Calculated properties

Within r2SCAN+U, SrMoF5 (space group No. 15) is found to have an isochoric specific heat at 298 K of 0.543 J/(g K).
Ba4PtTi2O10 (space group No. 64) was studied in r²SCAN, where its isochoric specific heat at 298 K equals 0.344 J/(g K).
LaScF6 (space group No. 225) was studied in r²SCAN, where its isochoric specific heat at 298 K equals 0.586 J/(g K).
Within r²SCAN, K3Cu3As2 (space group No. 166) is found to have an isochoric specific heat at 298 K of 0.420 J/(g K).
ordered CuGaSe0.5S1.5 (space group No. 5) was studied in r²SCAN, where its isochoric specific heat at 298 K equals 0.411 J/(g K).
Within r²SCAN, YCuMgSe3 (space group No. 11) is found to have an isochoric specific heat at 298 K of 0.345 J/(g K).
CaC2O4 (space group Pmna) was studied in r²SCAN, where its isochoric specific heat at 298 K equals 0.832 J/(g K).
goethite (FeO(OH)) was studied in r2SCAN+U, where its isochoric specific heat at 298 K equals 0.698 J/(g K).
MgSiAsP (space group I212121) was studied in r²SCAN, where its isochoric specific heat at 298 K equals 0.541 J/(g K).
FrK4H5 (space group No. 12) was studied in r2SCAN+rVV10, where its isochoric specific heat at 298 K equals 0.493 J/(g K).
Within r2SCAN+rVV10, ZrGeSe3S (space group No. 36) is found to have an isochoric specific heat at 298 K of 0.322 J/(g K).
La2WO6 (space group P212121) was studied in r²SCAN, where its isochoric specific heat at 298 K equals 0.318 J/(g K).
Within r²SCAN, Ca2InSbO6 (space group No. 14) is found to have an isochoric specific heat at 298 K of 0.475 J/(g K).
ordered Ba0.5Sr0.25Ca0.25Te (space group No. 10) was studied in r2SCAN+rVV10, where its isochoric specific heat at 298 K equals 0.214 J/(g K).
Within r²SCAN, Sr4Ti3O10 (space group I4/mmm) is found to have an isochoric specific heat at 298 K of 0.525 J/(g K).
Within r2SCAN+rVV10, Rb2CuBr2Cl2 (space group No. 64) is found to have an isochoric specific heat at 298 K of 0.363 J/(g K).
KLiO (space group No. 64) was studied in r²SCAN, where its isochoric specific heat at 298 K equals 0.977 J/(g K).
K2CuAs (space group No. 63) was studied in r2SCAN+rVV10, where its isochoric specific heat at 298 K equals 0.445 J/(g K).
Mg2Ga2Se4S (space group No. 164) was studied in r2SCAN+rVV10, where its isochoric specific heat at 298 K equals 0.390 J/(g K).
Ca2VN3 (space group C2/c) was studied in r²SCAN, where its isochoric specific heat at 298 K equals 0.655 J/(g K).
Within r2SCAN+U, TiVO4 (space group Cm) is found to have an isochoric specific heat at 298 K of 0.669 J/(g K).
Within r²SCAN, Ba2Ta2TeO10 (space group No. 61) is found to have an isochoric specific heat at 298 K of 0.309 J/(g K).
Within r²SCAN, CuAlCr4Se8 (space group No. 216) is found to have an isochoric specific heat at 298 K of 0.348 J/(g K).
Within r²SCAN, rock-salt CaS is found to have an isochoric specific heat at 298 K of 0.636 J/(g K).